DFT results

We ran transition-state theory on CCSD(T)//PBE0-D3(BJ) on the gas-phase reaction CrO2Cl2 + H2O → CrO2Cl(OH) + HCl (remark: not checked against measurements; the program warned about an electronic state; the barrier from the reactants' complex may be much higher) and found that its log10 of the pseudo-first-order rate constant in s⁻¹ at 100 Pa of co-reactant and 200 °C is -5.9, its log10 of the pseudo-first-order rate constant in s⁻¹ at 100 Pa of co-reactant and 300 °C is -4.3 and its log10 of the pseudo-first-order rate constant in s⁻¹ at 100 Pa of co-reactant and 400 °C is -3.3.

We ran transition-state theory on PBE0-D3(BJ) on the gas-phase reaction Pt(acac)2 + HF → PtF(acac) + Hacac (acac: acetylacetonato) (remark: not checked against measurements; the saddle lies below the separated products; a lower saddle may have been missed; the barrier from the reactants' complex may be much higher) and found that its log10 of the pseudo-first-order rate constant in s⁻¹ at 100 Pa of co-reactant and 200 °C is -10.1, its log10 of the pseudo-first-order rate constant in s⁻¹ at 100 Pa of co-reactant and 300 °C is -6.4 and its log10 of the pseudo-first-order rate constant in s⁻¹ at 100 Pa of co-reactant and 400 °C is -4.5.

When the gas-phase reaction Mo(NMe2)4 + H2O → Mo(NMe2)3(OH) + HNMe2 is calculated with transition-state theory on ωB97M(2)//PBE0-D3(BJ) (remark: not checked against measurements; the barrier from the reactants' complex may be much higher), the log10 of the pseudo-first-order rate constant in s⁻¹ at 100 Pa of co-reactant and 200 °C is 1.4, the log10 of the pseudo-first-order rate constant in s⁻¹ at 100 Pa of co-reactant and 300 °C is 1.6 and the log10 of the pseudo-first-order rate constant in s⁻¹ at 100 Pa of co-reactant and 400 °C is 1.8.

We ran transition-state theory on ωB97M(2)//PBE0-D3(BJ) on the gas-phase reaction VCp2 + NH3 → VCp(NH2) + CpH (remark: not checked against measurements; the saddle lies below the separated products; the barrier from the reactants' complex may be much higher) and found that its log10 of the pseudo-first-order rate constant in s⁻¹ at 100 Pa of co-reactant and 200 °C is -15.1, its log10 of the pseudo-first-order rate constant in s⁻¹ at 100 Pa of co-reactant and 300 °C is -11.8 and its log10 of the pseudo-first-order rate constant in s⁻¹ at 100 Pa of co-reactant and 400 °C is -9.4.

We ran transition-state theory on r²SCAN-D4//PBE0-D3(BJ) on the gas-phase reaction TiBr4 + H2S → TiBr3(SH) + HBr (remark: not checked against measurements; the barrier from the reactants' complex may be much higher) and found that its log10 of the pseudo-first-order rate constant in s⁻¹ at 100 Pa of co-reactant and 200 °C is -5.0, its log10 of the pseudo-first-order rate constant in s⁻¹ at 100 Pa of co-reactant and 300 °C is -3.5 and its log10 of the pseudo-first-order rate constant in s⁻¹ at 100 Pa of co-reactant and 400 °C is -2.5.

When the gas-phase reaction Nb(OiPr)5 + H2O → Nb(OH)(OiPr)4 + iPrOH is calculated with transition-state theory on r²SCAN-D4//PBE0-D3(BJ) (remark: not checked against measurements; the saddle lies below the separated products; the reactants first form a complex; the barrier from the reactants' complex may be much higher), the log10 of the pseudo-first-order rate constant in s⁻¹ at 100 Pa of co-reactant and 200 °C is 4.2, the log10 of the pseudo-first-order rate constant in s⁻¹ at 100 Pa of co-reactant and 300 °C is 3.7 and the log10 of the pseudo-first-order rate constant in s⁻¹ at 100 Pa of co-reactant and 400 °C is 3.4.

When the gas-phase reaction AlH3 + H2S → AlH2(SH) + H2 is calculated with transition-state theory on r²SCAN-D4//PBE0-D3(BJ) (remark: not checked against measurements; the barrier from the reactants' complex may be much higher), the log10 of the pseudo-first-order rate constant in s⁻¹ at 100 Pa of co-reactant and 200 °C is 6.3, the log10 of the pseudo-first-order rate constant in s⁻¹ at 100 Pa of co-reactant and 300 °C is 5.9 and the log10 of the pseudo-first-order rate constant in s⁻¹ at 100 Pa of co-reactant and 400 °C is 5.6.

We ran transition-state theory on PBE0-D3(BJ) on the gas-phase reaction Mo(OiPr)6 + NH3 → Mo(NH2)(OiPr)5 + iPrOH (remark: not checked against measurements; the barrier from the reactants' complex may be much higher) and found that its log10 of the pseudo-first-order rate constant in s⁻¹ at 100 Pa of co-reactant and 200 °C is -9.9, its log10 of the pseudo-first-order rate constant in s⁻¹ at 100 Pa of co-reactant and 300 °C is -8.0 and its log10 of the pseudo-first-order rate constant in s⁻¹ at 100 Pa of co-reactant and 400 °C is -6.6.

We ran transition-state theory on CCSD(T)//PBE0-D3(BJ) on the gas-phase reaction TaBr5 + H2 → TaHBr4 + HBr (remark: not checked against measurements) and found that its log10 of the pseudo-first-order rate constant in s⁻¹ at 100 Pa of co-reactant and 200 °C is -8.2, its log10 of the pseudo-first-order rate constant in s⁻¹ at 100 Pa of co-reactant and 300 °C is -6.2 and its log10 of the pseudo-first-order rate constant in s⁻¹ at 100 Pa of co-reactant and 400 °C is -4.7.

When the gas-phase reaction Zr(MeCp)2Me(OMe) + NH3 → Zr(MeCp)2Me(NH2) + MeOH is calculated with transition-state theory on CCSD(T)//ωB97M-V (remark: not checked against measurements; the saddle lies below the separated products; the barrier from the reactants' complex may be much higher), the log10 of the pseudo-first-order rate constant in s⁻¹ at 100 Pa of co-reactant and 200 °C is -5.9, the log10 of the pseudo-first-order rate constant in s⁻¹ at 100 Pa of co-reactant and 300 °C is -4.6 and the log10 of the pseudo-first-order rate constant in s⁻¹ at 100 Pa of co-reactant and 400 °C is -3.8.

We ran transition-state theory on ωB97M-V//PBE0-D3(BJ) on the gas-phase reaction Mo(NMe2)4 + NH3 → Mo(NH2)(NMe2)3 + HNMe2 (remark: not checked against measurements; the barrier from the reactants' complex may be much higher) and found that its log10 of the pseudo-first-order rate constant in s⁻¹ at 100 Pa of co-reactant and 200 °C is -4.1, its log10 of the pseudo-first-order rate constant in s⁻¹ at 100 Pa of co-reactant and 300 °C is -3.0 and its log10 of the pseudo-first-order rate constant in s⁻¹ at 100 Pa of co-reactant and 400 °C is -2.2.

When the gas-phase reaction TiI4 + H2 → TiHI3 + HI is calculated with transition-state theory on PBE0-D3(BJ) (remark: not checked against measurements; the saddle lies below the separated products), the log10 of the pseudo-first-order rate constant in s⁻¹ at 100 Pa of co-reactant and 200 °C is -12.4, the log10 of the pseudo-first-order rate constant in s⁻¹ at 100 Pa of co-reactant and 300 °C is -9.3 and the log10 of the pseudo-first-order rate constant in s⁻¹ at 100 Pa of co-reactant and 400 °C is -7.2.